Calculated properties

low-density a-InGaZnO4 model with ρ = 4.75 g·cm⁻³, In atom (bonded to 5 O; 3.61 Å from the defect) at interstitial H (charge -1; as H on metal; nearest metals In at 1.8 Å, Ga at 2.8 Å, In at 3.1 Å, In at 3.1 Å and Zn at 3.2 Å) by r²SCAN (remark: such values missed their lab check, which had only other elements; a learned potential made the glass; usually not the lowest form at this charge) → quadrupole coupling constant C_Q of ¹¹⁵In 249 MHz, EFG asymmetry parameter η 0.62
a-InGaZnO (In:Ga:Zn = 3:1:1), In atom (bonded to 6 O at 2.08 to 2.27 Å), undefected host, quenched structure no. 1 by r2SCAN with semicore states (remark: such values missed their lab check, which had only other elements; a learned potential made the glass) → quadrupole coupling constant C_Q of ¹¹⁵In 109 MHz
amorphous In2O3, In atom (bonded to 5 O at 2.08 to 2.23 Å) (the lower in coupling of 2 such), undefected host, quenched structure no. 2 by r²SCAN (remark: such values missed their lab check, which had only other elements; a learned potential made the glass) → quadrupole coupling constant C_Q of ¹¹⁵In -206 MHz, EFG asymmetry parameter η 0.81
amorphous In-Ga mixed oxide with a molar In-to-Ga ratio of 3:1, In atom (bonded to 6 O at 2.10 to 2.50 Å), undefected host, quenched structure no. 3 by LAK on r2SCAN geometries (remark: such values missed their lab check, which had only other elements; a learned potential made the glass) → quadrupole coupling constant C_Q of ¹¹⁵In -181 MHz